Simulation summary

Q: What does r²SCAN give for monoclinic TaW$_{2}$ReP$_{4}$ (space group C2)?
A: The calculated band-gap energy is 0.00 eV.

Task: estimate the HSE06 result for Ti4C3 (space group R3m).
Answer: calculated band-gap energy 0.00 eV

Q: What does PBEsol give for In3B2P3As2 (space group Imm2)?
A: The calculated band-gap energy is 0.00 eV.

Q: What does HSE06 give for MoRuIrO6 (space group P3m1) (+1% biaxial strain in the (0001) plane)?
A: The calculated band-gap energy is 0.00 eV.

Q: What does LAK give for tetragonal silver selenogallate (space group P$\bar{4}$m2) (+2.4% uniaxial strain along [110])?
A: The calculated band-gap energy is 0.53 eV.
Experiment gives unstrained AgGaSe2 (chalcopyrite, I-42d) a band gap of 1.83 eV (300 K).

Q: What does PBEsol give for orthorhombic Sr$_{6}$PtAg (space group Amm2)?
A: The calculated band-gap energy is 0.00 eV.

Q: What does vdW-DF3-opt1 give for orthorhombic Cu$_{2}$Ag (space group Cmcm)?
A: The calculated band-gap energy is 0.00 eV.

Q: What does HSE12s give for hexagonal Dy$_{2}$Ni$_{2}$Te (space group P$\bar{6}$m2)?
A: The calculated band-gap energy is 0.00 eV.

Task: estimate the HISS result for Cs2PbSb2 (space group Ibam).
Answer: calculated band-gap energy 1.09 eV

Q: What does HSE06 give for rhombohedral MnSnF$_{6}$ (space group R$\bar{3}$) (remark: not the ground state)?
A: The calculated band-gap energy is 3.81 eV.

Task: estimate the WC result for orthorhombic carborundum (space group Imm2) (-0.8% biaxial strain in the (100) plane).
Answer: calculated band-gap energy 0.55 eV
In experiments on unstrained SiC (6H), the band gap is 3.0 eV (approximate value).

Task: estimate the PBEsol result for rhombohedral lead(II) zirconate (space group R$\bar{3}$).
Answer: calculated band-gap energy 2.86 eV

Task: estimate the r²SCAN result for orthorhombic IrRh$_{2}$Al$_{3}$ (space group Cmmm).
Answer: calculated band-gap energy 0.00 eV

Q: What does vdW-DF-cx give for CaCN2 (space group P63/mmc)?
A: The calculated band-gap energy is 3.60 eV.

Q: What does MVS give for trigonal Hg$_{3}$SSe$_{2}$ (space group P3m1)?
A: The calculated band-gap energy is 0.47 eV.

Task: estimate the r2SCAN0 result for tetragonal CuZnHgBTe$_{4}$ (space group I$\bar{4}$).
Answer: calculated band-gap energy 1.92 eV

Q: What does TPSS give for orthorhombic CdMgSTe (space group Pmm2)?
A: The calculated band-gap energy is 1.20 eV.

Q: What does HSE06 give for hexagonal CaAu$_{3}$SnGe (space group P$\bar{6}$m2)?
A: The calculated band-gap energy is 0.00 eV.

Task: estimate the HSE06 result for K2ZnGeO4 (space group I-4) (on the lattice of K2CdGeO4).
Answer: calculated band-gap energy 4.34 eV

Q: What does HSE06 give for monoclinic Sn$_{2}$PbGeSe$_{8}$ (space group P2/m) (+4.5% shear strain between [100] and [010])?
A: The calculated band-gap energy is 0.00 eV.

Q: What does HSE06 give for monoclinic V$_{2}$MoO$_{8}$ (space group Cm) (remark: doubtful: it relaxed to a cell whose proportions differ from the given one's by over 8%)?
A: The calculated band-gap energy is 2.51 eV.

Q: What does optB88-vdW give for trigonal TiMoSiC$_{3}$ (space group P3m1)?
A: The calculated band-gap energy is 0.00 eV.

Q: What does HSE06 give for orthorhombic V$_{5}$Mo$_{3}$ (space group Pmm2) (on the lattice of Ti5Mo3)?
A: The calculated band-gap energy is 0.00 eV.

Q: What does HSE06 give for CsRbPdCuCl6 (space group I-4m2)?
A: The calculated band-gap energy is 0.00 eV.

Task: estimate the HSE06 result for tetragonal Cd$_{2}$PAt (space group I$\bar{4}$2d).
Answer: calculated band-gap energy 1.48 eV

Task: estimate the HSE06 result for ZrSi4C5 (space group I-4).
Answer: calculated band-gap energy 2.64 eV

Q: What does r²SCAN give for MnSnS4 (space group P2/m)?
A: The calculated band-gap energy is 0.00 eV.

Task: estimate the DD-RSH-CAM result for orthorhombic LuScSe$_{2}$BrCl (space group Pmm2) (on the lattice of LuScS2BrCl).
Answer: calculated band-gap energy 3.01 eV

Q: What does RS-DDH give for Mg2Zn3Te5 (space group Imm2)?
A: The calculated band-gap energy is 2.61 eV.

Task: estimate the r2SCAN-L result for Ba2SbAsO6 (space group Fm-3m).
Answer: calculated band-gap energy 0.47 eV

Task: estimate the LDA result for tetragonal AgAlSiSe$_{4}$ (space group I$\bar{4}$).
Answer: calculated band-gap energy 1.90 eV

Task: estimate the HISS result for CdScSe2 (space group P4/mmm).
Answer: calculated band-gap energy 0.00 eV